Calculated properties

Within r2SCAN+rVV10, SiCl₂ on amorphous SiO₂ with 4.1 OH/nm² (adsorbed as the whole molecule, 0.69 per square nanometre) (remark: one small patch, and a learned potential made the glass; the surface is metastable, as it has a lower form; at best metastable, as a reacted form is lower in r2SCAN+rVV10) is found to have a shortest bond from adsorbate Si to surface O of 1.91 Å, a closest H···Cl hydrogen-bonding contact, surface O-H as donor of 2.29 Å and a largest change in d(Si–Cl) from the free to the adsorbed molecule of 0.132 Å.
adsorbed SiF₄ on a hydroxylated wurtzite ZnO(101̄0) slab with 3.0 terminal OH, 3.0 bridging OH and 3.0 H₂O per square nanometre (adsorbed as the whole molecule, 0.75 per square nanometre) was studied in r2SCAN+rVV10, where its shortest bond from adsorbate Si to surface O equals 1.75 Å, its closest H···F hydrogen-bonding contact, surface O-H as donor equals 1.77 Å and its largest change in d(Si–F) from the free to the adsorbed molecule equals 0.096 Å.
SiCl2 adsorbed on Si(100)-(2×1), with one OH and one H on each dimer, and every OH on the same side of the row (coverage 0.85 per nm², intact) was studied in r2SCAN+rVV10 (remark: at best metastable, as a reacted form is lower in r2SCAN+rVV10), where its shortest bond from adsorbate Si to surface O equals 1.88 Å, its closest H···Cl hydrogen-bonding contact, surface O-H as donor equals 2.38 Å and its largest change in d(Si–Cl) from the free to the adsorbed molecule equals 0.107 Å.
Within r2SCAN+rVV10, adsorbed SiH₂Cl₂ on hydroxylated alpha-Al₂O₃(0001), 15.3 bridging OH/nm² (adsorbed as the whole molecule, 0.73 per square nanometre) (remark: a bond of the surface opens) is found to have a shortest bond from adsorbate Si to surface O of 1.74 Å, a closest H···Cl hydrogen-bonding contact, surface O-H as donor of 2.15 Å, a largest change in d(Si–Cl) from the free to the adsorbed molecule of 0.263 Å and a largest change in d(Si–H) from the free to the adsorbed molecule of -0.004 Å.